Computed values

Crystal  Method  Remark  Result
Fm-3m BaS(100) deposited on Fm-3m LiF(100)  r²SCAN+rVV10  -  work of separation 0.36 J/m²; shortest distance across 2.56 Å; interface dipole 0.21 eV
Fm-3m MgO(100) deposited on P4/nmm PrSF(001)  r²SCAN+rVV10  -  work of separation 0.36 J/m²; shortest distance across 3.06 Å; interface dipole -0.25 eV
Cu3Au(111) on a HfC(001) substrate  r²SCAN+rVV10  -  work of separation 2.39 J/m²; work of adhesion (at most twice the metal's surface energy) 2.39 J/m²; contact angle 62 degrees; spacing 2.27 Å
Pnma Ni2Si(100) on P63mc CdS(11-20)  r²SCAN+rVV10  this method failed a lab check: work of separation  work of separation 1.68 J/m²
Zn(0001) on W-ended WC(0001) (tungsten carbide structure)  r²SCAN+rVV10  -  work of separation 2.95 J/m²; work of adhesion (at most twice the metal's surface energy) 1.15 J/m²; contact angle 0 degrees; spacing 2.26 Å
Pmmn CuTe(001) on Fm-3m HfO2(111)  r²SCAN+rVV10  this method failed a lab check: work of separation  work of separation 0.36 J/m²
Fm-3m Al(100) deposited on Fm-3m PbSe(100)  r²SCAN+rVV10  this method failed a lab check: work of separation  work of separation 0.69 J/m²
Pnma Cs2S(001) deposited on P4/nmm SrTiN2(001)  r²SCAN+rVV10  -  work of separation 0.36 J/m²; shortest distance across 3.13 Å; interface dipole -0.74 eV
Fm-3m ZrN(100) on P-3m1 PtSe2(0001)  r²SCAN+rVV10  -  work of separation 1.39 J/m²; shortest distance across 2.77 Å; contact potential -2.75 eV
R-3 SbI3(01-12) deposited on I-42d CuInSe2(101)  r²SCAN+rVV10  -  work of separation 0.26 J/m²; shortest distance across 2.64 Å; interface dipole -0.19 eV
Immm CsS(011) deposited on P42/mnm GeO2(110)  r²SCAN+rVV10  -  work of separation 0.39 J/m²; shortest distance across 2.91 Å; interface dipole -2.88 eV
Pnma YScO3(001) deposited on Amm2 KNbO3(010)  r²SCAN+rVV10  -  work of separation 2.59 J/m²; shortest distance across 2.05 Å; interface dipole -0.34 eV
R-3 In6WO12(0001) deposited on Fm-3m K2Te(111)  r²SCAN+rVV10  -  work of separation 0.53 J/m²; shortest distance across 2.65 Å; interface dipole 1.85 eV
P4/nmm LaOF(100) deposited on P2/c MgWO4(110)  r²SCAN+rVV10  -  work of separation 0.92 J/m²; shortest distance across 1.92 Å; interface dipole -2.60 eV
Pnma Co2Si(001) on I4/mmm Cs2HgO2(110)  r²SCAN+rVV10  this method failed a lab check: work of separation  work of separation 1.65 J/m²
R-3m NaScO2(0001) deposited on P63/mmc BN(0001)  r²SCAN+rVV10  -  work of separation 0.28 J/m²; shortest distance across 2.66 Å; interface dipole 0.17 eV